DFT results

crystal  method  remark  E_act vs. separately adsorbed reactants [eV]
the reaction CH2CHC(C)O* + O* → CHCHC(C)O* + OH* on Mo(321)  rev-vdW-DF2  this method missed its lab check  1.18